{"formula": "SiO₂(101) (α-cristobalite, single SiOH: 4.9 nm⁻²)", "case": "C atom (in C9H17N2O3Ti; bonded to H and 2 C; C-C 1.34 to 1.47 Å) of the adsorbed product of the step O-Ti(C5H5)(NMe2)2* + O3 → O-Ti(NMe2)2(C5H5O3)* (earlier: TiCp(NMe2)3 binds at O-H and loses NMe2 as HNMe2), adsorbate coverage of 0.61 per nm²", "xc": "PBEsol ΔSCF on r2SCAN+rVV10 geometries", "remark": "its lab check passed, but had no case like this; the product may have lower forms", "C 1s core ionization energy (relative to the vacuum level of the surface with no adsorbate, calibrated using one experimental peak) [eV]": 290.40}